Simulation summary

PET-MAD-S 1.6 (machine-learned potential) predicts that the (11-20) surface of WC-type NbN (space group P-6m2) (5.9 Å film) has a surface energy σ of 3.24 J m⁻².

PBEsol gives the (10-11) surface of LaAu2 (space group P6/mmm) (8.1 Å film) a surface energy σ of 0.84 J m⁻².

SevenNet-l3i5 (machine-learned potential) predicts that the As2Ga3P (11-20) surface (space group P3m1) (5.9 Å film) has a surface energy σ of 0.63 J m⁻².

PBE predicts that the C2HfNb (010) surface (space group Pmmn) (6.9 Å film) has a surface energy σ of 1.50 J m⁻².

Experimentally, the (110) surface of InP (F-43m) has a surface energy of 0.86 J/m² (single crystal, (110) face, indentation bend fracture). PET-OMAD-S (machine-learned potential) predicts that the (110) face of indium phosphide (InP) (14.5 Å film) has a surface energy σ of 0.69 J m⁻².

PBEsol+D3(BJ) gives the FH3Na4 (110) surface (space group P4/mmm) (9.5 Å film) (remark: doubtful: it includes the strain energy of another functional's geometry) a surface energy σ of 0.47 J m⁻².

PBEsol gives the β′-AgCd (110) surface (11.7 Å film) a surface energy σ of 0.89 J m⁻².

optB88-vdW predicts that the Ga2InP3 (010) surface (space group Imm2) (17.7 Å film) (remark: doubtful: it includes the strain energy of another functional's geometry) has a surface energy σ of 0.90 J m⁻².

LDA gives the Co2NiSi6 (001) surface (space group Immm) (11.2 Å film) a surface energy σ of 2.05 J m⁻².

LDA predicts that the (11-20) surface of wurtzite GaSb (space group P63mc) (8.6 Å film) (remark: doubtful: it includes the strain energy of another functional's geometry) has a surface energy σ of 0.58 J m⁻².

PET-OMat-S (machine-learned potential) predicts that the Fe3Mn (11-20) surface (space group R-3m) (3.6 Å film) has a surface energy σ of 2.61 J m⁻².

PBEsol predicts that the PdScZn (100) surface (space group Cmcm) (6.4 Å film) has a surface energy σ of 1.61 J m⁻².

PET-MAD-S 1.6 (machine-learned potential) predicts that the ordered SnSi1.5Ge1.5C (11-20) surface (space group R3m) (7.5 Å film) has a surface energy σ of 0.67 J m⁻².

Experimentally, ZnTe (F-43m) has a surface energy of 0.56 J/m² ((110) face, fracture energy, fracture experiments). PBE+D3(BJ) gives the wurtzite zinc telluride (10-10) surface (space group P6_3mc) (14.8 Å film) (remark: doubtful: it includes the strain energy of another functional's geometry) a surface energy σ of 0.42 J m⁻².

PBE gives the PtSi2Ti (100) surface (space group Pmn2_1) (8.1 Å film) a surface energy σ of 1.04 J m⁻².

PBEsol gives the NbRu2Ti (110) surface (space group Fm-3m) (8.7 Å film) a surface energy σ of 2.37 J m⁻².